First-principles data

At the HSE06 level, the (111) face of half-Heusler PtGdSb (Gd termination above Pt, from the bulk band edges) shows an electron affinity of 2.02 eV.

At the HSE06 level, the (10-14) face of dolomite (calcium magnesium dicarbonate) (O termination above O and CaMgC2O2, from the bulk band edges) shows an electron affinity of 0.71 eV.

According to r2SCAN, the (010) face of monoclinic lanthanum diphosphide (LaP2) [Cc, No. 9] (La2P termination above 2 P, from the bulk band edges) has an electron affinity of 2.58 eV.

According to HSE06, the (14-50) surface of Bi6TeO12 [R-3] (ending in 2 Bi (out of Bi6TeO4) over 2 O, 2 O, Bi4TeO4 (out of Bi6TeO4) and 2 O, from the bulk band edges) has an electron affinity of 2.04 eV.

According to HSE06, the (1-10) face of triclinic C20H26O16Zn2 [P-1, No. 2] (CH2O (out of CH3O2) termination above C2H2, from the bulk band edges) has an electron affinity of 2.86 eV.

At the r2SCAN+U level, the (010) face of monoclinic MnNaF4 [P2_1/c, No. 14] (F termination above F and NaMn, from the bulk band edges) shows an electron affinity of 5.58 eV.

At the r2SCAN level, the (111) face of anti-bixbyite trizinc dinitride (3 Zn termination above 6 Zn, 3 Zn and 6 N, from the bulk band edges) shows an electron affinity of 3.86 eV.

According to HSE06, the (110) face of monoclinic BaGeSiS4 [P2_1/m, No. 11] (S termination above S and BaGe, from the bulk band edges) has an electron affinity of 2.96 eV.

According to r2SCAN, the (112) face of kesterite CZGS (3 S (out of 4 S) termination above Cu2ZnGe, from the bulk band edges) has an electron affinity of 4.67 eV.

At the r2SCAN level, the (001) face of monoclinic Er3SmS6 [P2_1/m, No. 11] (S termination above Er, from the bulk band edges) (remark: 4f levels left out) shows an electron affinity of 3.84 eV.

According to HSE06, the (100) face of rhodium sesquioxide(II) (O termination above Rh, from the bulk band edges) has an electron affinity of 3.24 eV.

According to HSE06, the (110) surface of Y2ZrS5 [Pnma] (ending in S over 2 S, from the bulk band edges) has an electron affinity of 4.10 eV.

At the r2SCAN level, the (001) face of monoclinic Cs2RbFeC6N6 [P2_1/c, No. 14] (N (out of CsN) termination above Cs (out of CsN) and C, from the bulk band edges) shows an electron affinity of 4.76 eV.

At the r2SCAN level, the (010) face of orthorhombic IGZO (ZnInGaO4) [Cmcm, No. 63] (2 O termination above ZnGa, from the bulk band edges) shows an electron affinity of 6.64 eV.

According to r2SCAN, the (100) face of triclinic samarium orthoborate (O termination above O and Sm, from the bulk band edges) (remark: 4f levels left out) has an electron affinity of 0.47 eV.

According to r2SCAN+rVV10, the (101) face of tetragonal silver indium diselenide (Se termination above In, Se and In, from the bulk band edges) has an electron affinity of 5.28 eV.

At the HSE06 level, the (10-2) face of triclinic TiHf3O8 [P-1, No. 2] (5 O termination above Hf2O, from the bulk band edges) shows an electron affinity of 2.57 eV.

At the HSE06 level, the (010) surface of CdZn4Te4Se [Imm2] (ending in Zn over Te, Te, Zn and CdSe, from the bulk band edges) shows an electron affinity of 3.60 eV.

At the r2SCAN+rVV10 level, the (001) surface of Sr3AlSb3 [Cmce] (ending in Sr over 2 Sr, from the bulk band edges) shows an electron affinity of 2.84 eV.

According to r2SCAN, the (100) face of monoclinic lead titanium oxide (PbTiO3) [P2/c, No. 13] (half a plane of Pb termination above O, from the bulk band edges) has an electron affinity of 1.95 eV.

At the HSE06 level, the (110) face of xenotime yttrium orthophosphate (2 O termination above YP, from the bulk band edges) shows an electron affinity of 1.15 eV.

At the HSE06 level, the (110) face of monoclinic AgHfO5P [C2/c, No. 15] (Ag (out of AgP) termination above O, P (out of AgP) and O, from the bulk band edges) shows an electron affinity of 2.53 eV.

According to HSE06, the (11-1) surface of LaCO [C2/m] (ending in O over C, from the bulk band edges) has an electron affinity of 1.89 eV.

At the HSE06 level, the (0001) surface of CaRu2O6 [P-31m] (ending in half a plane of Ca over 3 O, from the bulk band edges) shows an electron affinity of 5.31 eV.

At the HSE06 level, the (101) face of orthorhombic LaAsTe [Pnma, No. 62] (LaTe termination above Te, from the bulk band edges) shows an electron affinity of 3.71 eV.

At the HSE06 level, the (010) face of monoclinic K3NpO4(OH)2·2H2O [P2_1/c, No. 14] (H termination above KO, from the bulk band edges) shows an electron affinity of 2.30 eV.

According to r2SCAN, the (110) surface of AgCd2AlO4 [I-42m] (ending in AgAlO2 over O, from the bulk band edges) has an electron affinity of 5.43 eV.

According to r2SCAN, the (110) face of fluorite-type barium difluoride (BaF2 termination above BaF2, from the bulk band edges) has an electron affinity of -0.32 eV.

According to HSE06, the (110) face of cubic AlGa7As8 [F-43m, No. 216] (Ga3AlAs4 termination above Ga4As4, from the bulk band edges) has an electron affinity of 3.89 eV.

At the HSE06 level, the (011) surface of C2H8Br3CuNO [P-1] (ending in 2 H over 2 H and C, from the bulk band edges) shows an electron affinity of 4.17 eV.

At the HSE06 level, the (20-1) face of monoclinic Cr5KS8 [C2/m, No. 12] (half a plane of K termination above CrS, from the bulk band edges) shows an electron affinity of 2.99 eV.

At the HSE06 level, the (011) face of orthorhombic SnGe3O8 [Immm, No. 71] (2 O termination above 2 Ge, from the bulk band edges) shows an electron affinity of 6.12 eV.